First-principles data

When Fe2PtNi (Cmmm) is calculated with PET-OMat-S (machine-learned potential), the Hill shear modulus is 95.84 GPa, the Hill Young's modulus E_H is 244.3 GPa, the ν_H is 0.275, the polycrystalline P-wave velocity is 5.085 km/s, the transverse acoustic velocity v_T in polycrystalline form is 2.834 km/s and the Debye characteristic temperature from elastic data is 402.5 K.